{"formula": "Fe2Al3", "sg": "I4/mmm", "case": "(001) surface, 7.1 Å film", "xc": "WC", "WF [eV]": 3.1}
{"formula": "RbCeS2", "sg": "R-3m", "xc": "r²SCAN", "net magnetization [μB per atom]": 0.2}
{"formula": "Fe5Co3Pt2", "sg": "P4/mmm, no. 123", "case": "(110) slab, slab thickness = 7.7 Å", "xc": "PBEsol", "net magnetization [μB per atom]": 2.0}
{"formula": "YLu2Ni3In3", "sg": "Amm2, no. 38", "xc": "optPBE-vdW", "remark": "doubtful: it includes the strain energy of another functional's geometry", "E_form [eV per atom]": -0.5}
{"formula": "InB3N4", "sg": "P3m1, no. 156", "case": "V_N^0 center (site 1 of 4), supercell size: 32 atoms, reference: pure elements", "xc": "HSE06", "remark": "doubtful: it includes the strain energy of another functional's geometry", "formation enthalpy [eV]": -1.9}
{"formula": "Au2AgIn", "sg": "I-4m2", "case": "(100) surface, 4.1 Å film", "xc": "HSE06", "remark": "doubtful: it includes the strain energy of another functional's geometry", "γ_surf [J/m^2]": 0.8}
{"formula": "barium nickelate", "sg": "P63mc, no. 186", "case": "P_Ni center, 16.7% P-doped", "xc": "PBEsol", "net magnetic moment of the simulation cell (spin only) [μ_B]": 1}
{"formula": "V6Ge2P", "sg": "P31m, no. 157", "case": "Va_Ge^0 center, 27-atom simulation cell", "xc": "PBEsol+DMFT", "maximum PM-phase persistent d-shell moment [μ_B]": 0.310, "largest equal-time local magnetic moment of any d shell [μ_B]": 1.934}
{"formula": "La2AuGe", "case": "(110)-oriented slab, ~10 Å thick, indexed on the ordered crystal's axes", "xc": "PBEsol", "a [Å]": 5.254, "lattice parameter b [Å]": 7.431, "mean nearest-neighbour distance [Å]": 3.073, "thickness d from the bottommost to the topmost atom [Å]": 8.015}
{"formula": "WAlO4", "sg": "Cmmm, no. 65", "case": "(010) slab, slab thickness = 6.6 Å", "xc": "r²SCAN", "mean nearest-neighbour distance [Å]": 1.875, "vertical distance between the film's topmost and bottommost nuclei [Å]": 6.409, "shortest interatomic distance [Å]": 1.797}
{"formula": "AuAgCuIn3", "sg": "C2/m, no. 12", "xc": "r²SCAN", "E_form [eV per atom]": 0.0}
{"formula": "Nb3Mo2Ru", "sg": "Cmmm, no. 65", "case": "(010) slab, slab thickness = 13.5 Å", "xc": "HSE06", "remark": "doubtful", "electronic density of states near the Fermi level (within about 0.2 eV) [states/eV per atom]": 0.490}
{"formula": "MgCd4Te5", "sg": "R3m", "case": "(11-20) surface, 6.9 Å film", "xc": "HSE06", "mean nearest-neighbour distance [Å]": 2.778, "vertical distance between the film's topmost and bottommost nuclei [Å]": 4.996, "shortest interatomic distance [Å]": 2.733}
{"formula": "Sr3Pd2Ge4", "case": "(110)-oriented slab, around 8 Å in thickness, indices relative to the ordered structure's axes, outermost Pd exchanged for Ni", "xc": "HSE06", "WF [eV]": 3.4}
{"formula": "Ta3W3Mo", "sg": "Cm, no. 8", "case": "Bi_W center (site 1 of 3), substituted fraction x = 1/12", "xc": "PBEsol", "substitution energy E_sub [eV]": 3.1}
{"formula": "SrCaIrPtSn4", "sg": "Amm2", "xc": "PBEsol", "v_L (polycrystal) [km s⁻¹]": 3.636, "isotropic aggregate V_S [km s⁻¹]": 1.977, "Debye characteristic temperature from elastic data [K]": 230.8}
{"formula": "YCo4Sn6", "sg": "I-42m, no. 121", "xc": "OFR2", "electronic density of states near the Fermi level (within about 0.4 eV) [states/eV per atom]": 0.573}
{"formula": "ordered In0.5Ga0.5Sb", "sg": "C222, no. 21", "case": "Si_In center, substituted fraction x = 1/8", "xc": "PBEsol", "substitution energy E_sub [eV]": 0.7}
{"formula": "Co2Ge3", "sg": "C2/c, no. 15", "xc": "MACE-MPA-0 (machine-learned potential)", "E_form [eV per atom]": -0.1}
{"formula": "V8Mo4Cr", "sg": "C2/m, no. 12", "case": "(001) slab, slab thickness = 9.1 Å", "xc": "PBEsol", "WF [eV]": 4.0}
{"formula": "Ba2TiSnO6", "sg": "Pmm2, no. 25", "case": "As_O center (site 1 of 5), substituted fraction x = 1/24", "xc": "MS-PBEl", "net magnetic moment of the simulation cell (spin only) [μ_B]": 1, "highest spin moment of any atom [μ_B]": 0.359}
{"formula": "ordered MoSe0.5Te1.5", "sg": "C2/m, no. 12", "case": "nanosheet, 1 ML", "xc": "LDA", "remark": "doubtful", "electron affinity (EA) [eV]": 4.0}
{"formula": "MgZnTe2", "sg": "Pm", "xc": "PBEsol", "hole conductivity effective mass (directional harmonic mean) [m_0]": 0.333}
{"formula": "YWN3", "sg": "C2/m, no. 12", "case": "(010) slab, slab thickness = 3.6 Å", "xc": "r²SCAN", "γ_surf [J/m^2]": 1.2}